{"formula": "4H-SiC (P63mc) with In on 2.78% of the C sites (1.3×10²¹ cm⁻³)", "case": "periodic array of neutral dopants, site beside 4 Si (hexagonal), at the undoped r2SCAN lattice, site symmetry 3m, no spin-orbit coupling", "xc": "TASK on r2SCAN geometries", "remark": "not checked against measurements; another form is close in energy, and other methods may prefer it", "majority-spin VB edge shift (doped − undoped), lowest split level [eV]": -0.188, "spectral weight carried by the lowest level split from the top of the valence band, for majority spin [%]": 80, "shift of the second-lowest majority-spin VBM-derived level upon doping [eV]": 2.033, "VBM spectral weight in the second lowest of its split levels (majority spin) [%]": 11}
{"formula": "InGaZnO4 (R3m) with W on 11.1% of the Zn sites (1.4×10²¹ cm⁻³)", "case": "crystal with Ga and Zn in separate layers, periodic array of neutral dopants, at the undoped r2SCAN lattice, site symmetry m, no spin-orbit coupling", "xc": "TASK on r2SCAN geometries", "remark": "not checked against measurements", "majority-spin VB edge shift (doped − undoped), lowest split level [eV]": -0.226, "spectral weight carried by the lowest level split from the top of the valence band, for majority spin [%]": 62, "shift of the second-lowest majority-spin VBM-derived level upon doping [eV]": 4.792, "VBM spectral weight in the second lowest of its split levels (majority spin) [%]": 13}
{"formula": "GaN (P63mc) with Zn on 6.25% of the Ga sites (2.7×10²¹ cm⁻³)", "case": "periodic array of neutral dopants, at the undoped r2SCAN lattice, no spin-orbit coupling", "xc": "LAK on r2SCAN geometries", "remark": "not checked against measurements", "energy of the lowest minority-spin VBM-derived level relative to the undoped VBM [eV]": -0.248, "spectral weight of the lowest-lying minority-spin level derived from the valence-band edge [%]": 31, "change in energy with doping of the next-to-lowest level split from the top of the valence band, for minority spin [eV]": 0.358, "spectral weight of the second-lowest-energy component of the split valence band maximum in the minority-spin channel [%]": 65}
{"formula": "heavily Bi-doped 4H-SiC (P6_3mc) with 2.08% substitution on the C sublattice (1.0×10²¹ cm⁻³)", "case": "ordered array of neutral impurities on hexagonal (h) sites, 4 nearest-neighbor Si, pure host's r2SCAN lattice, local symmetry 3m, spin-orbit coupling neglected", "xc": "HSE06 on r2SCAN geometries", "remark": "not checked against measurements; another form is close in energy, and other methods may prefer it; the valence band edge is ill-defined", "dopant-induced energy shift of the lowest-lying state split from the valence-band edge [eV]": -0.296, "spectral weight in the lowest-energy level arising from valence band edge splitting [%]": 48, "shift caused by doping in the second lowest of the levels split from the top of the valence band [eV]": 0.413, "spectral weight of the second-lowest VBM-derived level [%]": 46}